The band of the Si-O stretch of OH bonded to Hf and Si (one mode per cell) at the reacting site after the step O-HfCl3* + HCOOH → O-HfCl2(O2CH)* + HCl (earlier: HfCl4 binds at O-H and loses Cl as HCl) on (101)-oriented alpha-cristobalite SiO$_2$ with 4.9 Q3 Si-OH surface sites per nm² (1.6 nm² cell) was studied in GGA-PBEsol (remark: not checked against measurements; another conformer than in r2SCAN+rVV10; the product may have lower forms), where its integrated IR absorption intensity per cell, polarised along the surface normal equals 40 km/mol.